r²SCAN gives Zr2Si2TeSe (P4mm) a density of states within about 0.4 eV of the Fermi level of 0.173 states/eV per atom.
r²SCAN gives Cs_Ba in TaHfBa2O6 (Fm-3m) (1 in 8) a density of states within about 0.4 eV of the Fermi level of 0.172 states/eV per atom.
DFT-LDA predicts that Co_Fe (12-fold site) in GaFe5P (P4/mmm) (1 in 20) has a density of states within about 0.4 eV of the Fermi level of 1.018 states/eV per atom, a spin polarisation near the Fermi level of -63.62 %, a net spin moment of the cell of 38.54 μB and a largest spin moment on one atom of 2.259 μB.
HISS gives Na_Ca in CaSr3Ba3 (P6_3/m) (25% Na) a density of states within about 0.4 eV of the Fermi level of 1.204 states/eV per atom.